Calculated properties

formula & symmetry & system & theory & remark & result \\
\hline
isolated Au⁰–Au⁰ atom pair & - & lowest-lying state found, central collision (b = 0), energy in the centre-of-mass frame & scalar-relativistic CCSD(T) & not checked against measurements & distance of closest approach (at 1 eV) 2.023 Å; distance of closest approach (at 3 eV) 1.938 Å; distance of closest approach (at 10 eV) 1.774 Å; distance of closest approach (at 30 eV) 1.564 Å; distance of closest approach (at 100 eV) 1.296 Å; distance of closest approach (at 300 eV) 1.042 Å \\
Zn on Mo's site in free-standing monolayer 2H-MoTe2 & - & - & hybrid DFT (HSE06) & the spin is unsure; may be a broken-symmetry spin state; such sites, shapes and spins missed their lab check & net spin moment (charge -1) 1 μB; net spin moment (charge -2) 2 μB \\
bixbyite In2O3 & Ia-3 & interstitial Na & r²SCAN with HSE06 band edges & a lower state may be missing & highest stable charge 1 e; lowest stable charge 0.00 e \\
Si40C44H60 model of a-SiC:H at 42 at% H & - & reaction Si-Si + H2 → Si-H + H-Si of one molecule with one Si-Si bond, 3 typical bonds, averaged & PBE0-D3(BJ) on r²SCAN+rVV10 geometries & the same calculation in r2SCAN+rVV10 missed its lab check on reaction energies; the glass is a bond-switching model & reaction energy (from the free gas and the empty glass, negative if favourable) 0.54 eV \\
RuAl & Pm-3m & Mg on Ru's site at the top of the slip by [001] on (110) & DFT (r2SCAN) & not checked against measurements; this method probably overstates the magnetism; the straight path's top, though a path that relaxes sideways is lower & segregation energy (on the site nearest the fault plane, negative if bound) -0.192 eV \\
a-InGaO (In:Ga = 1:1) & - & O atom (bonded to 4 In; 2.49 Å from the defect) at an O vacancy holding two H (charge +2; as one H on metal and a hydroxyl; the missing O was bonded to 2 In and 1 Ga; nearest metals Ga at 1.9 Å, In at 2.3 Å, In at 2.3 Å, Ga at 3.6 Å and In at 3.7 Å) & LAK on r²SCAN geometries & such values missed their lab check; a learned potential made the glass & quadrupole coupling C_Q of ¹⁷O -1.67 MHz \\
bare AlN(10-10) & - & - & HSE06 ΔSCF on r²SCAN+rVV10 geometries & its lab check passed, but had no case like this & core-level N 1s binding energy (interior line, about 4 Å deep, from the vacuum level, calibrated to one measured line) 401.12 eV \\
hydroxylated (111) surface of MgO with a bridging OH coverage of 13.1 nm⁻² & - & F atom (bonded to 3 Mg of the surface; accepting an H bond from O) of reacted HF (split into F (on Mg) and H2O (with OH from the slab, with no bond to the surface)), θ = 1.09 nm⁻² & r²SCAN ΔSCF on r²SCAN+rVV10 geometries & not checked against measurements; other products may be lower & core-level F 1s binding-energy shift (relative to F bonded to H in gaseous HF) -6.10 eV; initial-state part of the F 1s shift (relative to F bonded to H in gaseous HF) -3.22 eV; final-state (screening) part of the F 1s shift (relative to F bonded to H in gaseous HF) -2.88 eV \\